{"formula": "bare cubic TaN(100), distorted versus methylated amorphous SiO2 (a model of SiOCH), with 2.8 Si-CH3 and 1.4 OH per nm²", "case": "initial uptake of tricarbonyl(2,3-dimethylbutadiene)ruthenium with no inhibitor, precursor at 10 Pa", "xc": "transition-state theory on rev-vdW-DF2//r2SCAN+rVV10 (no better than guessing on published processes)", "remark": "this method missed its lab check on sticking probabilities; first steps on ideal surfaces, not a film's selectivity; one patch of a glass that a learned potential made; the slab may have a lower form; this approach missed its lab check on selectivity; uptake on SiOCH may be too low; uptake on TaN(100) may be too high", "log₁₀ of the uptake-rate ratio of TaN(100) to SiOCH at 150 °C": 14.3}